Relaxed structures from a DFT study of Ti substituting for Si at the Σ5 (210)[001] symmetric tilt grain boundary in fluorite NiSi2

They can include metastable forms and reference structures, such as a clean host or a free molecule. Learned potentials proposed many of the starting structures, and made any amorphous part.

A periodic cell (Ni84Si167Ti), relaxed in r2SCAN with the first 42 atoms held:
252
Lattice="10.7722 0 0 5.3861 12.0437 0 0 0 25.7388" pbc="T T T"
Si 12.147 4.046 0.102
Si 4.014 4.057 0.12
Ni 2.696 5.966 0.09
Si 9.455 10.068 0.102
Si 12.093 10.079 0.12
Ni 10.775 11.988 0.09
Si 9.263 4.115 0.163
Si 6.57 10.136 0.163
Si 6.797 3.93 0.279
Si 14.876 9.952 0.279
Ni 10.621 0.058 0.409
Ni 7.928 6.08 0.409
Si 1.195 1.73 1.262
Si 4.316 1.717 1.298
Si 9.155 1.817 1.287
Si 12.395 7.739 1.298
Si 6.462 7.84 1.287
Si 9.274 7.751 1.262
Ni 6.696 1.787 1.36
Ni 4.003 7.809 1.36
Ni 10.716 3.628 1.915
Ni 8.023 9.65 1.915
Ni 5.268 3.761 1.99
Ni 13.347 9.783 1.99
Si 3.988 5.501 23.761
Si 6.817 5.533 23.784
Si 9.336 5.643 23.813
Si 12.13 5.596 23.805
Si 12.068 11.523 23.761
Si 9.437 11.618 23.805
Si 14.896 11.555 23.784
Si 6.643 11.665 23.813
Ni 5.478 3.757 24.126
Ni 10.667 3.772 24.136
Ni 7.974 9.794 24.136
Ni 13.557 9.779 24.126
Si 9.615 1.795 24.716
Si 6.922 7.817 24.716
Si 6.573 1.77 24.83
Si 3.88 7.792 24.83
Si 2.765 2.062 25.245
Si 10.844 8.084 25.245
Si 12.137 5.445 2.305
Si 3.984 5.642 2.29
Si 9.443 11.466 2.307
Si 12.062 11.663 2.289
Si 6.719 5.475 2.422
Si 9.37 5.472 2.358
Si 6.677 11.494 2.359
Si 14.798 11.494 2.424
Ni 2.697 1.21 3.011
Ni 10.777 7.232 3.013
Ni 8.15 1.219 3.22
Ni 5.457 7.24 3.226
Si 6.714 2.995 3.596
Si 12.112 3.011 3.644
Si 9.416 9.029 3.649
Si 14.792 9.016 3.597
Si 4.004 3.031 3.689
Si 9.449 3.02 3.733
Si 6.758 9.04 3.739
Si 12.087 9.05 3.69
Ni 2.654 4.871 4.143
Ni 10.733 10.886 4.142
Ni 8.099 4.843 4.196
Ni 5.407 10.863 4.202
Si 1.382 0.59 4.834
Si 4.021 0.606 4.825
Si 9.46 6.612 4.834
Si 12.098 6.632 4.831
Si 6.723 0.58 4.869
Si 9.461 0.58 4.901
Si 4.035 6.602 4.883
Si 6.766 6.6 4.912
Ni 5.371 2.382 5.477
Ni 10.832 2.388 5.497
Ni 8.138 8.402 5.509
Ni 13.455 8.406 5.483
Si 4.026 4.22 5.982
Si 6.734 4.186 5.989
Si 9.446 4.205 6.007
Si 12.146 4.229 6.001
Si 6.755 10.223 6.014
Si 9.456 10.244 6
Si 12.1 10.236 5.984
Si 14.819 10.207 6
Ni 10.787 5.999 6.644
Ni 8.104 12.015 6.635
Ni 5.384 5.963 6.69
Ni 13.457 11.986 6.664
Si 9.432 1.737 7.235
Si 1.384 1.762 7.258
Si 4.06 1.771 7.285
Si 6.727 1.752 7.269
Si 4.04 7.779 7.275
Si 6.746 7.759 7.259
Si 9.448 7.781 7.279
Si 12.14 7.795 7.287
Ni 8.091 3.57 7.748
Ni 2.716 3.609 7.771
Ni 5.41 9.591 7.771
Ni 10.789 9.62 7.781
Si 9.438 5.361 8.421
Si 12.128 5.383 8.434
Si 6.759 11.387 8.419
Si 9.433 11.403 8.44
Si 4.084 5.344 8.526
Si 6.72 5.312 8.488
Si 14.808 11.349 8.454
Si 12.151 11.374 8.495
Ni 10.779 1.104 9.006
Ni 5.401 1.131 9.083
Ni 8.076 7.115 9.053
Ni 13.484 7.146 9.074
Si 9.457 2.928 9.518
Si 1.336 2.968 9.54
Si 6.784 2.935 9.645
Si 4.031 2.973 9.646
Si 6.744 8.945 9.569
Si 9.412 8.991 9.565
Si 12.122 8.998 9.648
Si 4.081 8.965 9.659
Ni 10.777 4.75 10.212
Ni 8.085 10.78 10.235
Ni 5.427 4.705 10.322
Ni 13.506 10.745 10.258
Si 6.724 0.427 10.925
Si 9.534 0.371 10.931
Si 1.259 0.484 10.873
Si 4.095 0.516 10.896
Si 6.863 6.429 10.93
Si 3.97 6.486 10.911
Si 9.368 6.509 10.936
Si 12.137 6.549 10.88
Ni 2.58 2.252 11.246
Ni 8.221 2.238 11.251
Ni 5.469 8.282 11.319
Ni 10.686 8.305 11.262
Si 9.287 4.208 11.85
Si 6.546 10.275 11.859
Si 12.215 4.235 11.963
Si 9.579 10.28 11.972
Si 5.295 3.665 12.322
Si 13.403 9.992 12.369
Ni 13.377 6.048 12.84
Ni 5.394 0.061 12.981
Si 3.97 1.89 13.025
Si 6.797 1.899 12.988
Si 9.601 1.901 13.03
Si 12.137 7.974 13.015
Si 7.003 8.056 13.045
Ti 5.427 6.001 13.058
Si 3.904 8.033 13.086
Si 9.39 8.102 13.149
Si 1.3 2.101 13.162
Ni 8.267 5.914 13.296
Ni 5.551 12.015 13.302
Si 6.955 4.201 14.12
Si 14.966 10.319 14.145
Si 9.713 4.196 14.172
Si 3.709 4.422 14.222
Si 7.01 10.28 14.178
Ni 9.469 10.279 14.24
Si 11.845 10.306 14.179
Ni 12.154 4.25 14.256
Ni 8.19 2.362 14.794
Ni 5.509 8.503 14.769
Ni 2.802 2.287 14.887
Ni 10.869 8.28 14.867
Si 4.106 0.401 15.185
Si 9.499 0.529 15.249
Si 6.722 0.571 15.197
Si 12.242 6.418 15.213
Si 1.367 0.565 15.325
Si 6.741 6.626 15.297
Si 9.431 6.561 15.294
Ni 5.459 4.765 15.827
Ni 13.451 10.837 15.885
Ni 10.687 4.806 16.109
Ni 8.027 10.85 16.112
Si 6.769 3.007 16.511
Si 12.132 3.046 16.489
Si 4.042 8.948 16.471
Si 9.448 9.058 16.474
Si 4.097 3.026 16.554
Si 9.41 3.004 16.626
Si 6.713 9.034 16.605
Si 12.159 9.003 16.562
Ni 5.435 1.162 17.026
Ni 10.753 1.176 17.086
Ni 8.075 7.216 17.087
Ni 13.448 7.203 17.11
Si 4.06 5.451 17.577
Si 6.694 5.429 17.673
Si 12.138 11.428 17.705
Si 14.776 11.426 17.696
Si 9.386 5.45 17.786
Si 12.128 5.45 17.752
Si 6.7 11.466 17.789
Si 9.443 11.475 17.766
Ni 2.715 3.643 18.348
Ni 8.025 3.637 18.383
Ni 5.329 9.661 18.369
Ni 10.778 9.668 18.368
Si 1.348 1.843 18.87
Si 4.059 1.812 18.852
Si 6.709 1.798 18.875
Si 9.405 1.813 18.885
Si 4.011 7.82 18.87
Si 6.699 7.838 18.87
Si 12.121 7.834 18.888
Si 9.429 7.859 18.875
Ni 8.063 0.024 19.51
Ni 5.369 6.04 19.485
Ni 2.697 0.066 19.553
Ni 10.763 6.073 19.563
Si 4.024 4.263 20.136
Si 6.7 4.265 20.135
Si 9.408 4.285 20.127
Si 12.125 4.273 20.139
Si 6.72 10.31 20.115
Si 14.784 10.278 20.135
Si 9.418 10.293 20.151
Si 12.107 10.267 20.162
Ni 5.371 2.42 20.643
Ni 10.752 2.454 20.63
Ni 8.049 8.471 20.626
Ni 13.455 8.446 20.667
Si 6.726 0.641 21.306
Si 1.35 0.702 21.339
Si 9.405 0.659 21.296
Si 4.038 6.662 21.291
Si 6.705 6.676 21.285
Si 9.417 6.719 21.342
Si 4.008 0.678 21.372
Si 12.089 6.698 21.369
Ni 2.682 4.904 21.945
Ni 8.065 4.921 21.908
Ni 5.382 10.947 21.899
Ni 10.757 10.922 21.947
Si 6.74 3.054 22.425
Si 9.396 3.098 22.411
Si 6.702 9.118 22.41
Si 14.827 9.08 22.433
Si 4.043 3.056 22.502
Si 12.082 3.09 22.506
Si 9.385 9.108 22.508
Si 12.119 9.073 22.518
Ni 2.656 1.312 23.137
Ni 8.071 1.268 23.108
Ni 5.378 7.287 23.104
Ni 10.731 7.331 23.136

A periodic cell (Ni84Si167Ti), relaxed in r2SCAN with the first 42 atoms held:
252
Lattice="10.7722 0 0 5.3861 12.0437 0 0 0 25.7388" pbc="T T T"
Si 12.147 4.046 0.102
Si 4.014 4.057 0.12
Ni 2.696 5.966 0.09
Si 9.455 10.068 0.102
Si 12.093 10.079 0.12
Ni 10.775 11.988 0.09
Si 9.263 4.115 0.163
Si 6.57 10.136 0.163
Si 6.797 3.93 0.279
Si 14.876 9.952 0.279
Ni 10.621 0.058 0.409
Ni 7.928 6.08 0.409
Si 1.195 1.73 1.262
Si 4.316 1.717 1.298
Si 9.155 1.817 1.287
Si 12.395 7.739 1.298
Si 6.462 7.84 1.287
Si 9.274 7.751 1.262
Ni 6.696 1.787 1.36
Ni 4.003 7.809 1.36
Ni 10.716 3.628 1.915
Ni 8.023 9.65 1.915
Ni 5.268 3.761 1.99
Ni 13.347 9.783 1.99
Si 3.988 5.501 23.761
Si 6.817 5.533 23.784
Si 9.336 5.643 23.813
Si 12.13 5.596 23.805
Si 12.068 11.523 23.761
Si 9.437 11.618 23.805
Si 14.896 11.555 23.784
Si 6.643 11.665 23.813
Ni 5.478 3.757 24.126
Ni 10.667 3.772 24.136
Ni 7.974 9.794 24.136
Ni 13.557 9.779 24.126
Si 9.615 1.795 24.716
Si 6.922 7.817 24.716
Si 6.573 1.77 24.83
Si 3.88 7.792 24.83
Si 2.765 2.062 25.245
Si 10.844 8.084 25.245
Si 12.138 5.447 2.308
Si 3.985 5.642 2.293
Si 9.444 11.468 2.307
Si 12.062 11.664 2.292
Si 6.72 5.474 2.422
Si 9.371 5.475 2.355
Si 6.677 11.496 2.358
Si 14.799 11.495 2.424
Ni 2.697 1.211 3.016
Ni 10.775 7.234 3.016
Ni 8.153 1.221 3.217
Ni 5.461 7.241 3.224
Si 6.716 2.997 3.594
Si 14.794 9.016 3.596
Si 4.005 3.035 3.689
Si 9.454 3.018 3.741
Si 12.113 3.012 3.653
Si 6.761 9.04 3.743
Si 9.415 9.033 3.655
Si 12.085 9.055 3.69
Ni 8.104 4.844 4.193
Ni 2.656 4.874 4.153
Ni 5.409 10.862 4.198
Ni 10.731 10.894 4.151
Si 1.382 0.587 4.839
Si 4.016 0.612 4.837
Si 9.458 6.613 4.839
Si 12.096 6.633 4.831
Si 6.727 0.589 4.868
Si 9.467 0.584 4.898
Si 4.042 6.608 4.882
Si 6.773 6.603 4.908
Ni 5.373 2.392 5.477
Ni 10.836 2.381 5.516
Ni 8.138 8.403 5.521
Ni 13.455 8.409 5.484
Si 4.028 4.226 5.992
Si 6.745 4.193 5.989
Si 9.451 4.207 6.005
Si 12.145 4.231 6.005
Si 6.751 10.224 6.016
Si 9.453 10.249 6.008
Si 12.107 10.247 5.983
Si 14.825 10.21 5.995
Ni 5.402 5.972 6.685
Ni 10.782 5.999 6.65
Ni 8.089 12.014 6.653
Ni 13.476 11.998 6.658
Si 9.451 1.737 7.268
Si 1.37 1.756 7.291
Si 4.051 1.777 7.275
Si 6.736 1.766 7.258
Si 4.047 7.777 7.275
Si 6.762 7.764 7.284
Si 9.45 7.785 7.295
Si 12.141 7.781 7.27
Ni 8.106 3.579 7.749
Ni 2.704 3.604 7.777
Ni 5.405 9.595 7.775
Ni 10.794 9.628 7.789
Si 9.444 5.373 8.44
Si 12.129 5.384 8.443
Si 6.752 11.382 8.447
Si 9.42 11.397 8.447
Si 4.085 5.348 8.501
Si 6.753 5.345 8.481
Si 12.163 11.392 8.457
Si 14.819 11.363 8.46
Ni 5.396 1.129 9.057
Ni 10.775 1.098 9.097
Ni 8.106 7.136 9.107
Ni 13.494 7.133 9.078
Si 9.46 2.956 9.534
Si 1.345 2.981 9.573
Si 4.056 2.991 9.628
Si 6.777 2.97 9.625
Si 6.735 8.944 9.584
Si 4.071 8.962 9.648
Si 9.434 8.99 9.597
Si 12.168 8.978 9.561
Ni 10.784 4.785 10.245
Ni 13.509 10.757 10.244
Ni 5.438 4.737 10.275
Ni 8.067 10.76 10.268
Si 6.755 0.536 10.835
Si 1.306 0.52 10.933
Si 4.064 0.537 10.857
Si 4.04 6.444 10.941
Si 12.19 6.553 10.915
Si 6.816 6.438 10.994
Si 9.417 6.575 10.967
Si 9.529 0.332 11.062
Ni 2.644 2.288 11.254
Ni 8.197 2.253 11.254
Ni 5.428 8.328 11.33
Ni 10.818 8.392 11.312
Si 9.27 4.215 11.844
Si 12.108 10.246 11.885
Si 6.474 10.289 11.915
Si 12.252 4.223 11.955
Si 9.485 10.277 12.016
Si 5.318 3.951 12.378
Ni 10.817 12.039 12.824
Ni 13.43 5.995 12.918
Si 4.106 1.937 12.997
Si 6.718 1.964 12.984
Si 6.95 7.947 13.038
Si 9.542 1.969 13.052
Si 4.031 7.817 13.057
Si 12.353 8.065 13.086
Ti 14.455 10.264 13.137
Ni 0.121 0.091 13.169
Si 1.353 2.084 13.153
Ni 8.28 5.927 13.175
Si 9.363 8.111 13.15
Si 6.899 4.3 14.127
Si 9.684 4.204 14.173
Ni 12.156 4.197 14.236
Si 3.771 4.288 14.179
Si 6.789 10.263 14.217
Ni 9.535 10.288 14.283
Si 11.893 10.307 14.293
Ni 8.128 2.401 14.803
Ni 10.897 8.256 14.841
Ni 5.474 8.357 14.777
Ni 2.851 2.242 14.868
Si 9.484 0.429 15.119
Si 4.113 0.364 15.199
Si 6.733 0.602 15.239
Si 12.187 6.375 15.156
Si 4.051 6.572 15.233
Si 6.811 6.554 15.221
Si 1.345 0.555 15.268
Si 9.446 6.559 15.281
Ni 5.394 4.8 15.892
Ni 13.439 10.828 15.859
Ni 10.701 4.793 16.092
Ni 7.981 10.822 16.06
Si 4.05 9.053 16.428
Si 1.369 3.014 16.459
Si 6.742 3.009 16.535
Si 9.441 9.053 16.451
Si 4.076 2.993 16.584
Si 9.399 2.988 16.607
Si 6.698 9.012 16.592
Si 12.145 8.998 16.576
Ni 5.417 1.156 17.048
Ni 10.738 1.162 17.028
Ni 13.499 7.166 17.015
Ni 8.071 7.193 17.058
Si 4.058 5.408 17.711
Si 6.706 5.431 17.711
Si 12.121 5.438 17.749
Si 12.136 11.421 17.695
Si 14.772 11.433 17.658
Si 9.411 11.454 17.738
Si 9.397 5.433 17.779
Si 6.691 11.459 17.763
Ni 2.695 3.635 18.358
Ni 8.025 3.637 18.381
Ni 5.324 9.653 18.353
Ni 10.767 9.654 18.354
Si 1.325 1.823 18.846
Si 4.008 7.825 18.848
Si 4.048 1.8 18.87
Si 6.711 1.793 18.883
Si 9.406 1.803 18.858
Si 6.709 7.838 18.868
Si 12.132 7.821 18.857
Si 9.411 7.85 18.866
Ni 8.068 0.017 19.494
Ni 2.686 0.052 19.538
Ni 5.367 6.048 19.509
Ni 10.774 6.076 19.546
Si 6.704 4.262 20.143
Si 9.413 4.284 20.122
Si 12.115 4.265 20.148
Si 6.707 10.304 20.108
Si 9.42 10.287 20.145
Si 14.788 10.279 20.126
Si 4.019 4.248 20.162
Si 12.095 10.271 20.153
Ni 5.372 2.418 20.649
Ni 10.745 2.442 20.617
Ni 13.45 8.441 20.637
Ni 8.045 8.47 20.625
Si 6.731 0.637 21.302
Si 1.347 0.694 21.334
Si 9.4 0.652 21.289
Si 4.032 6.666 21.303
Si 6.704 6.68 21.298
Si 9.425 6.722 21.335
Si 4 0.672 21.365
Si 12.085 6.696 21.369
Ni 2.677 4.901 21.95
Ni 8.073 4.925 21.904
Ni 5.378 10.942 21.9
Ni 10.755 10.924 21.946
Si 6.744 3.055 22.428
Si 9.398 3.093 22.406
Si 6.701 9.117 22.41
Si 14.819 9.077 22.422
Si 4.041 3.049 22.513
Si 12.077 3.082 22.504
Si 9.383 9.108 22.505
Si 12.121 9.073 22.506
Ni 2.653 1.309 23.136
Ni 8.071 1.266 23.106
Ni 5.374 7.288 23.111
Ni 10.733 7.332 23.135

A periodic cell (Ni84Si167Ti), relaxed in r2SCAN with the first 42 atoms held:
252
Lattice="10.7722 0 0 5.3861 12.0437 0 0 0 25.7388" pbc="T T T"
Si 12.147 4.046 0.102
Si 4.014 4.057 0.12
Ni 2.696 5.966 0.09
Si 9.455 10.068 0.102
Si 12.093 10.079 0.12
Ni 10.775 11.988 0.09
Si 9.263 4.115 0.163
Si 6.57 10.136 0.163
Si 6.797 3.93 0.279
Si 14.876 9.952 0.279
Ni 10.621 0.058 0.409
Ni 7.928 6.08 0.409
Si 1.195 1.73 1.262
Si 4.316 1.717 1.298
Si 9.155 1.817 1.287
Si 12.395 7.739 1.298
Si 6.462 7.84 1.287
Si 9.274 7.751 1.262
Ni 6.696 1.787 1.36
Ni 4.003 7.809 1.36
Ni 10.716 3.628 1.915
Ni 8.023 9.65 1.915
Ni 5.268 3.761 1.99
Ni 13.347 9.783 1.99
Si 3.988 5.501 23.761
Si 6.817 5.533 23.784
Si 9.336 5.643 23.813
Si 12.13 5.596 23.805
Si 12.068 11.523 23.761
Si 9.437 11.618 23.805
Si 14.896 11.555 23.784
Si 6.643 11.665 23.813
Ni 5.478 3.757 24.126
Ni 10.667 3.772 24.136
Ni 7.974 9.794 24.136
Ni 13.557 9.779 24.126
Si 9.615 1.795 24.716
Si 6.922 7.817 24.716
Si 6.573 1.77 24.83
Si 3.88 7.792 24.83
Si 2.765 2.062 25.245
Si 10.844 8.084 25.245
Si 12.139 5.444 2.305
Si 3.984 5.641 2.289
Si 9.444 11.465 2.305
Si 12.063 11.662 2.289
Si 6.719 5.474 2.422
Si 9.371 5.472 2.358
Si 6.677 11.493 2.359
Si 14.8 11.493 2.425
Ni 2.698 1.208 3.013
Ni 10.778 7.231 3.013
Ni 8.152 1.217 3.217
Ni 5.458 7.237 3.227
Si 6.715 2.992 3.594
Si 12.112 3.01 3.645
Si 9.416 9.027 3.649
Si 14.793 9.014 3.598
Si 4.006 3.028 3.688
Si 9.451 3.017 3.733
Si 6.759 9.037 3.74
Si 12.089 9.047 3.691
Ni 2.656 4.869 4.143
Ni 10.734 10.884 4.141
Ni 8.1 4.84 4.196
Ni 5.409 10.86 4.203
Si 1.383 0.585 4.836
Si 4.023 0.603 4.827
Si 9.462 6.607 4.834
Si 12.101 6.63 4.829
Si 6.725 0.576 4.865
Si 9.462 0.577 4.897
Si 4.038 6.599 4.886
Si 6.767 6.595 4.912
Ni 5.375 2.377 5.475
Ni 10.833 2.382 5.499
Ni 8.138 8.396 5.509
Ni 13.457 8.402 5.486
Si 4.031 4.216 5.98
Si 6.738 4.181 5.99
Si 9.447 4.201 6.007
Si 12.149 4.224 5.998
Si 6.756 10.216 6.016
Si 9.456 10.238 5.997
Si 12.101 10.233 5.983
Si 14.823 10.203 6.001
Ni 10.791 5.995 6.642
Ni 8.104 12.006 6.639
Ni 5.391 5.957 6.693
Ni 13.46 11.983 6.658
Si 9.436 1.729 7.238
Si 6.73 1.747 7.268
Si 1.386 1.753 7.258
Si 4.062 1.764 7.281
Si 4.044 7.773 7.281
Si 6.753 7.751 7.263
Si 9.449 7.772 7.278
Si 12.144 7.789 7.289
Ni 2.721 3.6 7.762
Ni 8.092 3.567 7.754
Ni 5.413 9.584 7.774
Ni 10.786 9.612 7.778
Si 9.443 5.355 8.42
Si 12.138 5.375 8.425
Si 14.815 11.35 8.449
Si 6.76 11.375 8.427
Si 9.434 11.394 8.44
Si 4.087 5.334 8.521
Si 6.723 5.31 8.501
Si 12.15 11.371 8.484
Ni 10.789 1.097 9.014
Ni 5.401 1.124 9.079
Ni 8.086 7.107 9.06
Ni 13.491 7.136 9.083
Si 9.461 2.918 9.516
Si 1.343 2.959 9.533
Si 6.781 2.929 9.649
Si 4.032 2.963 9.637
Si 6.75 8.931 9.569
Si 9.418 8.983 9.568
Si 12.132 8.997 9.634
Si 4.093 8.96 9.675
Ni 10.789 4.745 10.2
Ni 13.504 10.75 10.237
Ni 8.084 10.768 10.242
Ni 5.422 4.696 10.324
Si 6.725 0.429 10.924
Si 9.539 0.357 10.941
Si 1.252 0.459 10.908
Si 4.096 0.505 10.888
Si 6.885 6.415 10.95
Si 3.976 6.464 10.911
Si 9.399 6.514 10.925
Si 12.141 6.548 10.884
Ni 2.584 2.245 11.238
Ni 8.222 2.221 11.246
Ni 5.499 8.26 11.324
Ni 10.705 8.318 11.26
Si 9.331 4.173 11.832
Si 12.231 4.228 11.945
Si 6.616 10.2 11.892
Si 9.577 10.267 11.973
Si 5.335 3.663 12.328
Si 13.311 10.066 12.349
Ni 13.371 6.076 12.893
Ni 5.398 0.057 12.972
Si 3.973 1.869 13.013
Si 6.801 1.925 12.996
Si 9.58 1.928 13.04
Ni 8.297 5.917 13.041
Si 12.133 8.009 13.008
Si 3.891 8.129 12.977
Si 1.292 2.073 13.139
Ti 5.386 6.003 13.07
Si 6.973 7.953 13.164
Si 9.389 8.086 13.158
Ni 5.522 12.025 13.231
Si 3.686 4.288 14.121
Si 14.915 10.369 14.106
Si 9.648 4.25 14.179
Ni 12.132 4.221 14.219
Si 6.967 4.35 14.179
Si 6.924 10.249 14.216
Ni 9.462 10.257 14.243
Si 11.82 10.32 14.204
Ni 8.158 2.423 14.803
Ni 5.357 8.51 14.772
Ni 2.775 2.247 14.875
Ni 10.884 8.268 14.872
Si 12.196 6.4 15.145
Si 4.093 0.381 15.181
Si 6.704 0.606 15.199
Si 9.471 0.564 15.245
Si 1.334 0.543 15.307
Si 9.339 6.575 15.294
Si 4.112 6.661 15.309
Ni 5.319 4.765 15.82
Ni 13.432 10.867 15.889
Ni 10.715 4.822 16.086
Ni 8.006 10.838 16.093
Si 6.724 3.047 16.509
Si 12.123 3.037 16.485
Si 9.422 9.04 16.466
Si 14.802 9.058 16.523
Si 4.051 2.994 16.556
Si 9.412 3.029 16.622
Si 6.703 8.963 16.567
Si 12.138 9.025 16.569
Ni 5.414 1.165 17.026
Ni 13.485 7.192 17.033
Ni 10.744 1.18 17.077
Ni 8.096 7.239 17.138
Si 6.695 5.476 17.589
Si 4.069 5.411 17.666
Si 12.121 5.452 17.749
Si 12.127 11.449 17.718
Si 14.767 11.462 17.713
Si 9.384 5.461 17.765
Si 6.695 11.45 17.774
Si 9.428 11.461 17.751
Ni 2.697 3.644 18.36
Ni 8.016 3.647 18.363
Ni 5.321 9.67 18.37
Ni 10.79 9.672 18.369
Si 1.335 1.834 18.867
Si 4.05 1.811 18.855
Si 6.704 1.809 18.87
Si 9.393 1.829 18.881
Si 4.019 7.824 18.865
Si 6.705 7.841 18.87
Si 12.123 7.83 18.866
Si 9.428 7.866 18.887
Ni 8.059 0.039 19.518
Ni 2.692 0.061 19.545
Ni 5.359 6.044 19.488
Ni 10.781 6.075 19.556
Si 6.7 4.28 20.109
Si 9.405 4.293 20.11
Si 6.715 10.306 20.114
Si 9.419 10.288 20.148
Si 14.78 10.29 20.139
Si 4.019 4.255 20.159
Si 12.122 4.271 20.152
Si 12.107 10.279 20.167
Ni 5.371 2.426 20.64
Ni 10.744 2.456 20.627
Ni 13.454 8.441 20.643
Ni 8.048 8.48 20.642
Si 6.723 0.649 21.31
Si 1.346 0.702 21.335
Si 9.401 0.666 21.3
Si 4.035 6.659 21.298
Si 6.702 6.683 21.28
Si 9.423 6.725 21.332
Si 4.006 0.678 21.367
Si 12.091 6.694 21.373
Ni 8.066 4.929 21.895
Ni 5.377 10.949 21.901
Ni 10.755 10.925 21.948
Ni 2.68 4.9 21.957
Si 6.741 3.064 22.417
Si 9.393 3.104 22.408
Si 6.699 9.121 22.415
Si 14.824 9.078 22.426
Si 4.044 3.051 22.508
Si 12.078 3.087 22.507
Si 9.385 9.11 22.512
Si 12.119 9.073 22.51
Ni 2.655 1.31 23.135
Ni 8.068 1.271 23.11
Ni 5.376 7.288 23.106
Ni 10.733 7.332 23.135
